Computed values

compound	symmetry	case	method	calculated smallest direct gap [eV]
SnSi2O6	#21	+1.5% biaxial strain in the (100) plane	PBE	3.024